compound  system  theory  remark  Hf 4f7/2 binding energy shift relative to the substrate peak [eV]
OH-terminated m-HfO2(-111) (terminal OH: 2.3 nm⁻², bridging OH: 2.3 nm⁻²)  surface Hf atom (bonded to 6 O; 2.1 Å below the adsorbate-free surface's top heavy atom) beside the adsorbed product of the step O-H* + (O)2Hf(NMe2)2* → (O)3Hf(NMe2)* + HNMe2 (earlier: Hf(NMe2)4 binds at O-H and loses NMe2 as HNMe2, then the grafted group loses NMe2 as HNMe2 to another O-H), surface concentration Γ = 0.76 nm⁻²  HSE06 ΔSCF on r²SCAN+rVV10 geometries  its lab check passed, but had no case like this; the product may have lower forms; less sure for a transition metal in a compound  0.00